Computed values

## hcp Al (P63/mmc)
r²SCAN results
DOS near EF (about ±0.2 eV): 0.392 states/eV per atom
Fermi velocity averaged over the Fermi surface: 15.29 10⁵ m/s

## Cd3S2Se (P-3m1)
PET-OMat-S (machine-learned potential) results
atomic volume: 21.8 Å³/atom

## WMoO6 (Pmc21), +1% uniaxial strain along [010]
HSE results
calculated smallest valence-to-conduction band gap at the same k-point: 3.843 eV

## HfZrSi3Ge (Cm), on the lattice of HfTiSi3Ge
revTPSS results
DOS near EF (about ±0.4 eV): 0.265 states/eV per atom

## Mg2Co3Ni3C2 (P-4m2), +3% biaxial strain in the (001) plane, other dimensions held
LDA results
mean nearest-neighbour distance: 2.041 angstrom
distance from nickel to the closest atom in its first coordination shell: 1.868 angstrom
maximum first-shell bond length around nickel: 1.910 angstrom

## Fe4CoNi3 (P4mm), +1.2% biaxial strain in the (100) plane
GGA-PBEsol results
net magnetic moment μ: 1.66 μB per atom

## wurtzite MnO, no spin
GGA-PBE results
DOS near EF (about ±0.4 eV): 0.794 states/eV per atom

## Al3P2As (P3m1), +2.25% biaxial strain in the (10-10) plane, other dimensions held
GW (G0W0@LDA) results
calculated smallest valence-to-conduction band gap at the same k-point: 2.531 eV

## Al4P2AsSb (Pmm2), +3% uniaxial strain along [001], other dimensions held
GGA-PBEsol results
mean nearest-neighbour distance: 2.458 angstrom
distance from aluminum to the closest atom in its first coordination shell: 2.429 angstrom
maximum first-shell bond length around aluminum: 2.643 angstrom

## In2PAs (P-4m2), +1.5% uniaxial strain along [001]
GFN1-xTB (tight binding) results
remark: without LO-TO splitting
highest-frequency Γ mode without LO–TO splitting: 325 1/cm

## MnFeCo2 (P4mm), -0.5% uniaxial strain along [100]
MEAM (force field) results
atomic volume: 11.5 Å³/atom

## CeO (Fm-3m)
r²SCAN results
Fermi velocity averaged over the Fermi surface: 2.100 10⁵ m/s